PBE predicts that As2Mn3P10 (P21/c, #14) has a largest on-site spin moment of 1.270 μ_B.

r²SCAN gives La2O6ScTi (P4/mmm, #123) (external pressure of 3 GPa) (remark: doubtful) a largest on-site spin moment of 0.521 μ_B.